DFT results

According to DFT-r2SCAN, rhombohedral SrZrN₂ (space group #166) has an energy of the next band above the CBM at the same k-point, relative to the CBM of 4.46 eV, a closest approach in energy of the top valence band to the next lower band around the VBM of 0.00 eV, a smallest principal effective mass of holes of 0.44 m_e, a maximum eigenvalue of the hole effective-mass tensor of 1.10 m_e, an absolute VBM offset between spin channels of 0.00 eV and a vertical energy spacing from the valence band edge to the next band below of 0.00 eV.
At the r2SCAN+rVV10 level, an orthorhombic HfPd₅(151) slab (space group #65) shows an electron work function of 4.64 eV.